Calculated properties

With GAM, we obtain for InSbO4 (P21/c) (remark: doubtful: it includes the strain energy of another functional's geometry) an E<sub>f</sub> of -1.38 eV/atom. Calculations on Al<sub>2</sub>Ru<sub>3</sub>W (No. 123) (-1% biaxial strain parallel to (100)) with PET-OMat-S (machine-learned potential) yield a volume per atom of 14.0 Å³ per atom. Calculations on InZnAgMn (No. 99) (-1.5% [110] uniaxial strain) with r²SCAN yield a density of states within about 0.2 eV of the Fermi energy of 0.387 states/eV per atom, an average v<sub>F</sub> of 5.924 10⁵ m/s, a maximum site-projected spin moment of 3.752 Bohr magnetons and a tension-positive uniaxial stress of -1.500 GPa. Calculations on CsRbAg2S2 (P4mm) with PBEsol+D4 yield a volume per atom of 24.8 Å³ per atom. Calculations on Cd<sub>4</sub>Mg<sub>2</sub>SeS<sub>3</sub>Te<sub>2</sub> (No. 1) with PET-OMAD-S (machine-learned potential) yield a G<sub>Hill</sub> of 14.69 GPa, a VRH Young's modulus of 40.09 GPa, a highest Γ-point phonon frequency of the simulation cell of 335.4 cm⁻¹, a mixing enthalpy with respect to Imm2 MgCd<sub>2</sub>S<sub>2</sub>Te and Imm2 MgCd<sub>2</sub>Se<sub>2</sub>Te of 1.142 meV/atom, a VRH Poisson's ratio of 0.365 and an isotropic aggregate V<sub>P</sub> of 3.847 km/s. With r2SCAN+D3(BJ)-ATM+SOC, we obtain for AuRb<sub>4</sub>I<sub>2</sub>Cl (No. 10) a volume per atom of 43.5 Å³ per atom. With PBEsol, we obtain for CsRb2Au3Sb2 (R-3m) a Debye temperature derived from elastic moduli of 118.8 K. Calculations on Y<sub>2</sub>SiS (No. 123) with r²SCAN yield a density of states within about 0.2 eV of the Fermi energy of 0.166 states/eV per atom and an average v<sub>F</sub> of 6.006 10⁵ m/s. Calculations on Ga2AlPAs2 (P3m1) (-0.75% biaxial strain in the (0001) plane) with HSE06 yield a theoretical band gap of 1.88 eV. With r2SCAN+D3(BJ), we obtain for Zn<sub>4</sub>CaSeTe<sub>4</sub> (No. 44) a theoretical smallest valence-to-conduction band gap at the same k-point of 1.637 eV. Calculations on InV<sub>4</sub>C<sub>2</sub>As (No. 187) with LDA (VWN) yield a density of states within about 0.2 eV of the Fermi energy of 0.658 states/eV per atom. With LDA, we obtain for IrZn<sub>3</sub> (No. 139) (keeping the Zn<sub>3</sub>Al lattice) a theoretical band gap of 0.00 eV. With revM11, we obtain for Mg2V2O7 (C2/m) (-1.5% biaxial strain in the (100) plane, other dimensions held) a theoretical band gap of 9.72 eV. With revTPSS, we obtain for Ti4MoCu3 (P4mm) a volume per atom of 14.3 Å³ per atom. With HSE06, we obtain for YPdCu4 (R3m) (on the lattice of YPdAu4) (remark: without LO-TO splitting) a maximum zone-center phonon frequency (no LO-TO splitting) of 172 cm⁻¹. With r²SCAN, we obtain for BaHN (Pnma) (remark: without LO-TO splitting) a maximum zone-center phonon frequency (no LO-TO splitting) of 3242 cm⁻¹.